[RPBE] Cl at the Σ9 (111)/(-1-15)[1-10] asymmetric tilt grain boundary in fcc Cu, 1.0 solute atoms per nm² (remark: the same calculation in r2SCAN missed its lab check; a lower structure may exist): segregation energy from its most stable site in bulk Cu (negative if bound) (most stable site) = -0.62 eV